Relaxed structures from a DFT study of In on Al's site near the interface of amorphous Al2O3 on amorphous In3GaZn2O8

They can include metastable forms and reference structures, such as a clean host or a free molecule. Learned potentials proposed many of the starting structures, and made any amorphous part.

A periodic cell (Al51Ga10In31O158Zn20, charge +4), relaxed in r2SCAN:
270
Lattice="11 0 0 0 11 0 0 0 26.1985" pbc="T T T"
O 0.349 10.092 0.217
In 8.283 3.519 0.304
O 7.524 9.457 0.272
In 2.559 3.758 0.643
O 5.56 7.12 0.636
Zn 6.86 0.196 0.82
Zn 3.559 0.346 0.768
Ga 5.734 5.232 1.057
O 9.238 5.156 1.075
In 3.481 7.452 1.115
In 9.395 9.142 1.093
O 5.962 3.188 1.159
O 1.333 7.753 1.191
O 3.856 5.217 1.445
In 0.096 6.06 1.42
Zn 0.073 2.437 1.598
O 9.197 2.302 1.72
O 3.277 9.681 1.742
O 3.298 2.042 1.928
Zn 1.338 9.711 1.965
O 1.04 3.98 2.292
O 9.416 7.516 2.437
O 5.834 0.099 2.48
O 0.863 0.808 2.556
O 8.856 10.571 2.571
Zn 8.445 5.748 2.736
In 5.324 2.127 2.796
O 6.511 5.621 2.794
O 3.947 7.281 3.196
Zn 4.119 5.203 3.423
Ga 10.346 0.111 3.498
Ga 2.336 1.542 3.468
Zn 8.871 2.755 3.532
O 0.558 6.529 3.634
In 4.28 9.482 3.571
O 0.246 9.456 3.666
O 7.168 1.989 3.93
O 9.424 4.514 4.052
Ga 10.186 7.751 4.133
In 7.27 10.697 4.138
O 4.704 3.534 4.24
O 3.525 0.373 4.307
In 0.639 4.456 4.321
Zn 2.303 7.142 4.291
O 6.121 8.945 4.305
O 10.045 1.514 4.601
In 6.396 6.901 4.568
O 2.649 5.299 4.82
O 1.773 2.576 4.896
O 8.524 7.124 5.037
O 2.92 8.734 5.259
Zn 1.158 9.507 5.429
In 6.333 2.884 5.62
O 8.829 10.154 5.583
O 6.833 5.01 5.739
O 10.829 8.106 5.93
Zn 4.341 0.489 6.043
O 6.375 0.52 5.984
In 3.183 3.849 6.113
In 8.961 5.031 6.084
O 0.115 4.886 6.326
O 5.118 6.898 6.281
In 9.17 1.037 6.444
Zn 1.179 1.593 6.505
O 4.542 2.362 6.629
O 8.162 2.972 6.733
In 8.868 8.402 6.851
O 1.044 10.689 6.922
Zn 0.388 6.595 7.113
In 3.852 8.254 7.139
Zn 5.831 5.486 7.332
O 10.606 2.178 7.383
O 4.332 10.299 7.628
O 2.127 2.83 7.715
O 9.346 6.444 7.693
O 1.764 7.791 7.913
O 7.165 8.741 7.993
In 6.46 10.753 7.984
O 4.166 4.706 8.074
O 8.375 0.595 8.341
Ga 0.89 9.479 8.297
In 4.011 2.528 8.687
In 7.771 2.79 8.81
O 5.959 1.685 8.918
O 6.816 4.85 8.902
O 10.159 9.166 8.924
In 0.382 3.04 9.086
O 4.385 8.009 9.229
Zn 8.63 5.665 9.308
O 9.445 3.896 9.687
Zn 2.239 7.532 9.876
In 6.577 8.109 9.893
O 1.871 9.636 9.882
In 4.013 10.091 9.873
O 3.301 1.069 10.004
In 9.256 0.063 10.125
In 4.765 5.221 10.057
O 10.919 1.256 10.166
O 6.149 10.149 10.291
O 1.862 3.705 10.368
Ga 10.12 8.087 10.53
Zn 1.534 0.437 10.635
O 0.476 6.874 10.604
O 8.475 7.185 10.564
O 4.648 3.251 10.707
O 7.979 1.719 10.83
Zn 5.976 1.67 10.907
O 3.172 6.307 11.075
O 5.948 6.495 11.168
Ga 3.043 2.707 11.55
O 9.623 9.595 11.584
In 9.087 3.155 11.75
In 1.406 5.238 11.768
O 3.961 9.494 12.008
O 2.167 1.229 12.314
Zn 7.704 6.555 12.364
In 4.482 7.415 12.391
O 10.906 3.549 12.464
O 5.383 1.082 12.608
O 7.862 4.623 12.58
Zn 5.802 10.221 12.597
O 6.44 8.377 12.78
O 2.887 4.019 12.853
O 10.194 0.894 13.338
O 0.74 8.857 13.25
Ga 10.316 10.019 13.283
Ga 0.93 1.548 13.606
In 2.684 9.74 13.617
O 0.712 5.679 13.688
O 3.27 7.597 14.009
O 5.663 3.688 14.135
Al 10.914 4.2 14.107
O 8.574 7.065 14.061
Ga 5.952 1.854 14.164
O 7.793 2.312 14.272
Al 7.466 4.121 14.255
Zn 3.867 4.307 14.414
O 1.449 0.071 14.63
O 6.368 10.513 14.621
In 0.877 7.392 14.7
In 7.288 8.613 14.706
O 0.92 2.925 14.782
O 9.395 4.434 14.933
O 9.358 9.879 14.879
In 9.156 1.096 15.309
O 7.145 5.473 15.408
Al 8.893 6.02 15.684
O 3.107 9.415 15.715
O 4.05 5.758 15.824
O 5.255 1.556 15.917
O 10.175 7.302 15.938
Al 3.678 7.657 15.877
O 5.638 7.687 15.933
Al 6.134 0.058 16.302
O 3.026 3.526 16.265
O 1.99 6.896 16.317
Al 1.881 10.558 16.316
Al 5.724 5.848 16.419
Al 9.757 8.965 16.419
Al 1.225 2.661 16.553
O 10.389 2.106 16.71
Al 2.398 5.194 16.707
O 8.05 8.595 16.74
O 7.799 0.444 16.803
O 2.073 1.176 16.921
O 0.313 9.757 16.921
Al 4.551 2.853 16.963
O 0.662 4.35 17.047
O 5.684 4.19 17.279
Al 9.773 3.674 17.363
O 8.877 5.231 17.379
O 5.486 9.862 17.403
Al 6.497 8.279 17.527
O 8.041 2.932 17.797
O 3.898 7.776 17.874
Al 7.285 4.525 18.049
O 6.6 6.429 17.972
O 2.59 10.267 18.216
Al 7.892 1.288 18.361
Al 4.092 9.432 18.378
O 4.19 2.026 18.453
O 2.566 5.307 18.462
Al 2.526 1.159 18.739
Al 0.836 9.653 18.67
O 1.404 2.605 18.8
Al 2.705 6.987 18.913
Al 1.112 4.392 19.081
O 1.311 8.02 19.149
O 6.458 0.641 19.189
O 10.171 3.551 19.177
O 10.132 9.132 19.237
O 6.779 8.563 19.285
O 9.306 0.922 19.372
Al 10.856 1.893 19.533
O 0.044 5.77 19.53
O 0.785 0.244 19.553
Al 7.198 6.833 19.696
O 7.508 4.793 19.841
Al 10.645 7.482 19.873
Al 5.054 1.589 19.96
Al 9.405 5.052 20.017
O 8.925 6.845 20.048
O 4.51 9.421 20.165
Al 6.363 10.037 20.309
Al 9.45 10.382 20.258
O 3.327 0.938 20.424
O 3.429 6.824 20.517
O 5.889 2.894 20.948
O 1.834 4.316 20.879
O 5.923 6.431 20.892
O 7.955 10.23 21.094
O 0.405 1.933 21.277
Al 6.113 4.685 21.305
Al 4.805 7.809 21.291
O 5.547 0.42 21.415
Al 0.935 0.219 21.453
Al 3.781 10.547 21.494
Al 2.941 5.515 21.577
O 0.144 7.458 21.606
O 2.076 9.857 21.558
O 9.772 4.646 21.706
O 10.411 10.392 21.72
O 6.125 8.822 21.995
Al 1.374 3.105 22.085
O 4.335 4.609 22.21
Al 6.427 1.756 22.276
Al 1.709 8.213 22.404
Al 0.088 5.745 22.557
O 3.603 8.242 22.609
O 8.117 2.189 22.728
O 1.851 6.342 22.707
Al 7.546 9.538 22.664
O 7.157 4.814 22.821
Al 8.727 3.926 22.949
O 2.757 2.412 22.996
O 0.682 4.084 23.328
O 3.946 10.905 23.319
O 0.975 0.429 23.441
Al 10.45 10.007 23.427
Al 4.108 3.428 23.527
O 8.98 8.897 23.471
O 5.555 2.402 23.696
O 7.014 10.998 23.654
Al 2.615 0.871 23.887
O 9.986 6.002 23.877
O 0.732 8.808 23.87
O 4.984 6.387 24.124
Al 8.338 1.221 24.247
Al 6.555 5.734 24.238
Al 4.11 7.86 24.235
Al 5.358 10.745 24.379
Al 9.248 7.416 24.462
O 9.787 0.279 24.582
O 9.312 3.506 24.593
O 7.542 7.099 24.843
Al 0.032 3.941 24.942
O 5.331 9.051 24.857
O 3.983 3.398 25.31
Al 0.478 0.643 25.362
O 2.775 7.998 25.359
O 2.301 0.683 25.569
Al 5.65 2.577 25.604
O 6.58 4.582 25.584
Al 0.994 8.42 25.644
O 7.428 1.756 25.675
O 5.152 0.743 25.844
O 0.378 2.376 25.843
Al 6.525 8.177 25.842
O 10.233 7.803 25.87
O 1.014 4.982 25.994

A periodic cell (Al51Ga10In31O158Zn20, charge -1, net moment 1 μB), relaxed in r2SCAN:
270
Lattice="11 0 0 0 11 0 0 0 26.1985" pbc="T T T"
O 7.538 9.471 0.235
O 0.341 10.066 0.186
In 8.243 3.516 0.388
In 2.553 3.751 0.632
O 5.553 7.16 0.632
Zn 6.946 0.241 0.809
Zn 3.597 0.347 0.767
O 9.222 5.187 0.996
Ga 5.732 5.264 1.046
O 5.965 3.184 1.148
In 3.47 7.455 1.088
O 1.317 7.729 1.142
In 9.396 9.107 1.078
O 3.853 5.22 1.409
In 0.093 6.021 1.412
Zn 0.05 2.418 1.613
O 9.179 2.245 1.709
O 3.273 9.679 1.722
O 3.293 2.043 1.9
Zn 1.336 9.716 1.942
O 1.032 3.986 2.254
O 5.862 0.117 2.422
O 9.441 7.491 2.405
O 0.864 0.792 2.559
O 8.857 10.526 2.563
Zn 8.457 5.727 2.708
In 5.328 2.122 2.804
O 6.523 5.622 2.756
O 3.939 7.269 3.15
Zn 4.139 5.202 3.415
Ga 10.326 0.096 3.515
Ga 2.348 1.538 3.458
Zn 8.875 2.734 3.534
O 0.576 6.512 3.602
O 0.241 9.439 3.613
In 4.296 9.465 3.551
O 7.162 1.978 3.945
O 9.443 4.514 4.011
Ga 10.196 7.73 4.116
O 4.71 3.535 4.215
O 6.163 8.934 4.204
In 7.276 10.706 4.15
O 3.597 0.402 4.259
In 0.652 4.442 4.313
Zn 2.321 7.13 4.286
O 10.034 1.505 4.614
In 6.426 6.897 4.576
O 2.658 5.297 4.815
O 1.779 2.583 4.863
O 8.548 7.134 5.017
O 2.972 8.734 5.199
Zn 1.191 9.482 5.347
In 6.335 2.893 5.64
O 8.861 10.164 5.573
O 6.852 5.003 5.691
O 10.869 8.09 5.884
Zn 4.342 0.509 6.046
O 6.394 0.512 6.014
In 8.964 5.014 6.06
In 3.171 3.884 6.163
O 0.114 4.832 6.319
O 5.173 6.954 6.28
In 9.116 1.046 6.483
Zn 1.199 1.566 6.473
O 4.541 2.377 6.627
O 8.153 2.981 6.787
O 1.281 10.646 6.83
In 8.897 8.425 6.864
Zn 0.404 6.568 7.072
In 3.893 8.287 7.117
Zn 5.867 5.499 7.326
O 10.644 1.871 7.508
O 4.318 10.338 7.638
O 2.127 2.839 7.698
O 9.368 6.435 7.653
O 1.813 7.767 7.846
O 7.167 8.779 8.002
In 6.44 10.793 8.047
O 4.181 4.72 8.083
Ga 0.938 9.47 8.173
O 8.351 0.616 8.447
In 3.987 2.562 8.704
O 10.192 9.122 8.71
In 7.777 2.829 8.892
O 6.846 4.858 8.941
O 5.938 1.731 8.969
In 0.357 3.015 9.011
O 4.355 8.056 9.24
Zn 8.665 5.641 9.266
O 9.504 3.916 9.761
Zn 2.298 7.548 9.802
O 1.799 9.686 9.812
In 6.535 8.158 9.902
In 3.939 10.149 9.87
In 4.845 5.229 10.049
O 3.208 1.129 10.05
In 9.181 0.202 10.286
Ga 10.15 8.089 10.294
O 6.067 10.197 10.293
O 10.814 1.439 10.442
O 1.779 3.633 10.371
O 8.497 7.225 10.427
O 0.521 6.899 10.517
Zn 1.408 0.43 10.642
O 4.603 3.287 10.733
Zn 5.975 1.797 10.982
O 7.958 1.86 10.954
O 3.193 6.308 11.052
O 5.987 6.521 11.205
Ga 2.984 2.637 11.548
O 9.781 9.567 11.462
In 1.438 5.249 11.651
In 9.354 3.133 11.909
O 3.728 9.488 11.968
Zn 7.846 6.453 12.177
O 2.071 1.16 12.36
In 4.422 7.439 12.382
Zn 5.566 10.336 12.621
O 5.239 1.21 12.658
O 10.829 4.425 12.696
O 7.946 4.589 12.656
O 2.777 3.997 12.796
O 6.156 8.532 12.801
Ga 9.876 9.027 13.249
O 9.999 1.514 13.291
O 0.619 8.434 13.342
O 8.673 7.638 13.499
Ga 0.808 1.365 13.642
In 2.468 9.588 13.579
O 3.213 7.543 14.057
Ga 5.837 1.935 14.222
O 5.517 3.806 14.174
Al 7.272 4.182 14.218
Al 0.157 4.215 14.41
Zn 3.65 4.375 14.399
O 7.632 2.441 14.478
In 7.143 8.621 14.617
O 6.368 10.595 14.637
O 1.224 10.871 14.622
O 0.962 2.728 14.821
O 1.448 5.309 14.846
O 9.412 9.962 14.813
In 0.941 7.27 14.983
In 9.121 1.146 15.229
O 9.656 4.42 15.325
O 7.282 5.587 15.374
O 3.078 9.406 15.692
O 4.037 5.778 15.856
O 10.062 7.298 15.941
Al 3.703 7.666 15.922
O 5.625 7.68 15.897
O 5.218 1.573 15.97
Al 8.964 5.902 16.019
Al 6.152 0.089 16.306
O 2.998 3.494 16.299
Al 1.816 10.489 16.299
Al 5.738 5.836 16.389
Al 9.682 9.011 16.351
Al 1.241 2.58 16.613
Al 2.289 5.189 16.596
O 7.976 8.614 16.648
O 2.062 7.05 16.672
O 7.833 0.418 16.797
O 10.387 1.996 16.758
O 2.101 1.089 16.901
O 0.269 9.692 16.944
Al 4.509 2.871 16.989
O 0.625 4.252 17.139
O 5.704 4.183 17.236
Al 9.789 3.608 17.321
O 5.469 9.885 17.383
Al 6.448 8.28 17.504
O 8.868 5.183 17.64
O 8.019 2.889 17.791
O 6.606 6.425 17.939
O 4.045 7.776 17.92
Al 7.239 4.442 18.121
O 2.572 10.21 18.234
Al 7.909 1.247 18.352
O 2.572 5.241 18.401
Al 4.102 9.437 18.39
O 4.189 2.021 18.482
Al 2.532 1.102 18.739
Al 0.81 9.603 18.69
O 1.416 2.536 18.782
Al 2.672 6.959 18.755
Al 1.112 4.366 19.044
O 6.461 0.623 19.182
O 10.163 3.478 19.172
O 1.314 8.004 19.194
O 6.78 8.566 19.256
O 10.118 9.096 19.271
O 9.301 0.881 19.383
O 0.041 5.753 19.449
Al 10.854 1.855 19.518
O 0.768 0.2 19.559
Al 7.186 6.828 19.676
O 7.442 4.752 19.872
Al 9.414 5.038 19.891
Al 10.644 7.435 19.9
Al 5.057 1.566 19.985
O 8.899 6.815 20.007
O 4.511 9.416 20.162
Al 6.359 10.02 20.308
Al 9.45 10.353 20.273
O 3.321 0.895 20.427
O 3.392 6.812 20.444
O 1.828 4.291 20.856
O 5.904 6.427 20.861
O 5.88 2.862 20.971
O 7.947 10.218 21.09
Al 4.771 7.787 21.239
O 0.417 1.91 21.263
Al 6.102 4.672 21.3
O 5.545 0.4 21.404
Al 0.928 0.202 21.465
Al 2.911 5.525 21.538
Al 3.765 10.502 21.504
O 9.788 4.659 21.603
O 0.079 7.459 21.628
O 2.052 9.835 21.557
O 10.388 10.413 21.744
O 6.116 8.809 21.974
Al 1.352 3.109 22.066
O 4.325 4.616 22.171
Al 6.47 1.715 22.304
Al 1.659 8.153 22.358
Al 0.062 5.766 22.489
O 3.588 8.247 22.561
O 8.138 2.288 22.678
O 1.847 6.299 22.727
Al 7.51 9.574 22.669
O 7.146 4.861 22.82
Al 8.782 4.09 22.947
O 2.744 2.436 22.995
O 0.599 4.051 23.306
O 3.948 10.916 23.309
O 0.998 0.435 23.436
Al 10.409 9.987 23.433
Al 4.111 3.45 23.497
O 8.935 8.895 23.479
O 6.998 0.085 23.584
O 5.554 2.423 23.682
O 9.794 5.884 23.768
Al 2.63 0.89 23.883
O 0.711 8.802 23.85
O 4.951 6.402 24.121
Al 6.511 5.75 24.233
Al 4.101 7.882 24.192
Al 8.504 1.492 24.25
Al 9.207 7.371 24.419
Al 5.381 10.785 24.357
O 9.8 0.317 24.559
O 9.303 3.359 24.581
O 7.51 7.104 24.84
O 5.342 9.077 24.811
Al 0.032 3.858 24.941
Al 0.504 0.612 25.345
O 3.975 3.404 25.285
O 2.778 8.034 25.331
O 2.324 0.651 25.56
Al 5.652 2.592 25.585
O 6.565 4.592 25.572
Al 0.985 8.403 25.612
O 7.432 1.781 25.651
O 5.158 0.765 25.821
O 0.409 2.336 25.844
O 10.225 7.768 25.797
Al 6.511 8.204 25.827
O 0.99 4.955 25.946

A periodic cell (Al51Ga10In31O158Zn20), relaxed in r2SCAN:
270
Lattice="11 0 0 0 11 0 0 0 26.1985" pbc="T T T"
O 0.383 10.123 0.2
In 8.294 3.505 0.319
O 7.545 9.446 0.255
In 2.536 3.745 0.597
O 5.573 7.106 0.599
Zn 3.586 0.367 0.787
Zn 6.934 0.205 0.854
Ga 5.734 5.219 1.05
O 9.274 5.181 0.971
O 5.966 3.173 1.148
In 3.504 7.449 1.11
In 9.41 9.149 1.113
O 1.36 7.771 1.189
O 3.852 5.204 1.409
In 0.12 6.067 1.438
Zn 0.033 2.494 1.588
O 9.168 2.265 1.709
O 3.288 9.694 1.733
O 3.288 2.069 1.906
Zn 1.351 9.757 1.958
O 1.041 4.013 2.281
O 9.427 7.507 2.42
O 5.832 0.119 2.452
O 0.851 0.844 2.538
O 8.826 10.572 2.555
O 6.538 5.616 2.746
Zn 8.46 5.733 2.656
In 5.318 2.133 2.801
O 3.965 7.265 3.171
Zn 4.087 5.183 3.404
Ga 10.315 0.158 3.469
Ga 2.319 1.592 3.455
Zn 8.84 2.779 3.517
O 0.565 6.549 3.626
O 0.21 9.488 3.605
In 4.287 9.496 3.566
O 7.15 1.995 3.944
O 9.426 4.548 4.005
Ga 10.169 7.758 4.126
O 4.687 3.538 4.205
O 6.152 8.937 4.197
In 7.249 10.723 4.159
O 3.522 0.412 4.26
In 0.628 4.465 4.319
Zn 2.319 7.152 4.279
In 6.391 6.898 4.545
O 10.031 1.552 4.586
O 2.641 5.321 4.826
O 1.756 2.615 4.88
O 8.515 7.165 5.025
O 2.945 8.755 5.194
Zn 1.169 9.521 5.33
In 6.291 2.908 5.626
O 8.816 10.202 5.572
O 6.815 5.025 5.677
O 10.834 8.141 5.889
O 6.284 0.517 5.959
Zn 4.253 0.555 6.042
In 8.929 5.05 6.043
In 3.129 3.924 6.19
O 0.085 4.868 6.315
O 5.154 6.985 6.273
In 9.141 1.095 6.441
Zn 1.171 1.604 6.489
O 4.495 2.419 6.627
O 8.126 2.998 6.731
In 8.852 8.454 6.848
O 1.246 10.679 6.822
Zn 0.365 6.606 7.058
In 3.873 8.306 7.113
Zn 5.832 5.522 7.314
O 10.624 1.917 7.536
O 9.343 6.472 7.64
O 4.25 10.357 7.617
O 2.099 2.862 7.715
O 1.791 7.797 7.834
O 7.145 8.8 8.012
In 6.383 10.801 7.974
O 4.146 4.766 8.089
Ga 0.935 9.502 8.169
O 8.302 0.608 8.325
In 3.955 2.61 8.721
O 10.176 9.194 8.719
In 7.732 2.816 8.827
O 5.899 1.742 8.886
O 6.816 4.855 8.902
In 0.36 3.06 9.06
Zn 8.632 5.629 9.233
O 4.34 8.097 9.247
O 9.439 3.881 9.665
Zn 2.273 7.511 9.775
O 1.79 9.719 9.812
In 6.543 8.232 9.944
In 3.922 10.156 9.859
In 9.234 0.121 10.075
O 3.241 1.143 10.088
In 4.852 5.229 10.063
O 6.031 10.283 10.209
Ga 10.145 8.08 10.274
O 10.799 1.409 10.381
O 1.89 3.661 10.351
O 8.486 7.234 10.362
O 0.499 6.882 10.472
Zn 1.424 0.502 10.592
O 4.668 3.275 10.721
O 7.921 1.71 10.821
Zn 5.945 1.626 10.9
O 3.201 6.327 11.027
O 5.996 6.554 11.161
O 9.696 9.568 11.385
Ga 3.057 2.676 11.584
In 1.459 5.251 11.728
In 9.22 2.961 11.804
O 3.727 9.575 12.031
Zn 7.883 6.447 12.105
In 4.425 7.54 12.309
O 2.047 1.172 12.384
O 10.959 3.791 12.378
O 7.998 4.582 12.524
O 5.248 1.292 12.691
O 6.202 8.606 12.668
O 2.904 4.007 12.85
Zn 5.56 10.408 12.805
O 0.654 8.739 13.241
Ga 9.843 9.131 13.188
O 9.92 1.393 13.272
O 8.704 7.668 13.416
In 2.319 10.041 13.411
Ga 0.713 1.615 13.579
O 0.831 5.776 13.696
O 3.503 7.028 14.048
Al 10.976 4.32 14.052
Zn 3.921 4.947 14.123
Ga 5.819 2.215 14.168
O 5.687 4.064 14.158
Al 7.566 4.294 14.218
O 7.649 2.493 14.456
In 7.118 8.481 14.569
O 1.177 0.159 14.683
O 0.911 3.006 14.749
O 6.34 10.434 14.657
In 0.996 7.434 14.8
O 9.4 9.967 14.799
O 9.459 4.574 14.886
In 9.085 1.123 15.205
O 7.324 5.757 15.334
O 2.771 9.202 15.447
O 5.219 1.594 15.862
Al 9.032 5.949 15.934
O 10.136 7.326 15.874
Al 3.68 7.517 15.88
O 5.595 7.659 15.928
O 4.108 5.663 16.065
Al 6.122 0.083 16.251
Al 9.685 8.997 16.3
Al 1.748 10.503 16.27
O 2.967 3.437 16.39
Al 5.831 5.8 16.401
O 2.009 6.771 16.395
Al 1.228 2.628 16.478
O 7.994 8.578 16.617
O 10.376 2.057 16.666
O 7.79 0.424 16.782
Al 2.454 5.091 16.793
O 2.004 1.11 16.935
Al 4.541 2.853 16.954
O 0.229 9.708 16.952
O 5.812 4.109 17.215
O 0.64 4.254 17.158
O 5.431 9.874 17.356
Al 9.822 3.533 17.49
O 8.905 5.093 17.483
Al 6.481 8.285 17.477
O 8.085 2.831 17.914
O 3.895 7.764 17.881
O 6.647 6.401 17.954
Al 7.31 4.398 18.127
O 2.569 10.191 18.147
Al 7.923 1.173 18.374
O 4.229 1.967 18.436
Al 4.09 9.411 18.394
O 2.582 5.248 18.545
Al 2.532 1.11 18.721
Al 0.811 9.587 18.681
O 1.439 2.537 18.926
Al 2.712 6.946 18.926
Al 1.109 4.339 19.13
O 6.484 0.552 19.211
O 1.322 7.973 19.168
O 6.796 8.552 19.235
O 10.188 3.459 19.288
O 10.148 9.064 19.317
O 9.342 0.835 19.392
O 0.023 5.72 19.506
O 0.805 0.165 19.6
Al 10.896 1.817 19.604
Al 7.21 6.819 19.671
O 7.51 4.727 19.881
Al 10.668 7.414 19.941
Al 5.07 1.505 19.952
Al 9.427 5.028 20.049
O 8.912 6.803 20.069
O 4.527 9.361 20.169
Al 6.384 9.974 20.329
Al 9.481 10.319 20.31
O 3.37 0.828 20.39
O 3.424 6.8 20.547
O 5.924 6.389 20.846
O 5.896 2.826 20.932
O 1.815 4.311 20.939
O 7.974 10.182 21.118
O 0.416 1.872 21.344
Al 6.111 4.641 21.29
Al 4.819 7.756 21.299
O 5.561 0.349 21.433
Al 0.944 0.163 21.505
Al 3.785 10.454 21.528
Al 2.946 5.495 21.625
O 2.071 9.81 21.586
O 0.165 7.401 21.655
O 9.777 4.662 21.755
O 10.408 10.375 21.786
O 6.176 8.754 21.971
Al 1.378 3.075 22.115
O 4.362 4.558 22.178
Al 6.436 1.698 22.264
Al 1.711 8.14 22.419
Al 0.173 5.744 22.585
O 3.645 8.291 22.594
O 8.127 2.142 22.691
Al 7.57 9.489 22.688
O 7.157 4.777 22.807
O 1.95 6.314 22.822
Al 8.714 3.871 22.919
O 2.786 2.373 22.976
O 0.704 4.055 23.348
O 3.962 10.888 23.346
O 1.006 0.397 23.484
Al 4.134 3.394 23.502
O 9.001 8.845 23.508
Al 10.469 9.97 23.485
O 5.577 2.364 23.68
O 7.041 10.971 23.654
Al 2.642 0.863 23.914
O 0.757 8.779 23.893
O 10.14 5.937 24.012
O 5.022 6.399 24.043
Al 8.36 1.225 24.245
Al 6.56 5.707 24.224
Al 4.136 7.851 24.216
Al 5.387 10.735 24.395
Al 9.306 7.356 24.501
O 9.8 0.282 24.593
O 9.28 3.479 24.564
O 7.585 7.047 24.841
O 5.384 9.031 24.826
Al 10.966 4.098 24.93
O 4 3.388 25.279
Al 0.49 0.705 25.375
O 2.822 8.03 25.361
O 2.317 0.764 25.599
Al 5.665 2.57 25.6
O 6.571 4.551 25.561
O 7.434 1.741 25.662
Al 1.029 8.433 25.66
O 5.164 0.737 25.841
O 0.366 2.455 25.826
Al 6.562 8.152 25.827
O 10.258 7.836 25.892
O 1.05 5.039 25.99
